With DFT (PBEsol), we obtain for BeCdHg2Te4 (space group I-4) a bulk modulus of 46 GPa.
Calculations on Y4Sc (space group I4/m) with DFT (PBEsol) yield a ΔEf of 0.04 eV per atom.
With DFT (PBEsol), we obtain for delta-Al₃Ni₂ a volume per atom of 13.5 Å3/atom.
Calculations on ordered NiGe₀.₅Si₀.₅ (space group Pmc2₁) with r²SCAN+rVV10 yield a calculated energy band gap of 0.00 eV.
Calculations on AlKSe₂ (space group C2) with vdW-DF3-opt2 yield a hole eff. mass (directional harmonic avg.) of 1.694 m₀.
Calculations on YHfNbO6 (space group P-31c) (on the lattice of LaHfNbO6) with DFT (PBEsol) yield a static dielectric constant of 69.7.
With CAM-B3LYP, we obtain for Tl2MnSnSe4 (space group I-42m) (on the lattice of Tl2MnSnTe4) a calculated energy band gap of 3.85 eV.
Calculations on Zn₂AgZr₃ (space group P4mm) with hybrid DFT (HSE06) yield a DOS within ~0.2 eV of EF of 0.358 states/eV per atom.